Computed values

formula; symmetry; system; method; remark; Ea of the formula-unit net-transport diffusivity (not tracer) at 300 °C, ∥ c [eV]; base-10 logarithm of the formula-unit diffusion coefficient for net, non-tracer transport parallel to c, in cm²/s, at 100 °C; base-10 logarithm of the formula-unit diffusion coefficient for net, non-tracer transport parallel to c, in cm²/s, at 300 °C; base-10 logarithm of the formula-unit diffusion coefficient for net, non-tracer transport parallel to c, in cm²/s, at 400 °C; D0 for net transport of whole formula units (not tracer), ∥ c [cm²/s]; ΔV* of the net-transport diffusivity of whole formula units (not tracer), along c [atomic volumes]
Al6Re; Cmcm; 0.2 at.% excess Al; r2SCAN + transition-state theory with r2SCAN vibrations; "this method missed its lab check on diffusion in compounds; a lower path may exist; may depend on the cell's size"; 3.93; -54.8; -36.3; -31.1; 0.02; 1.06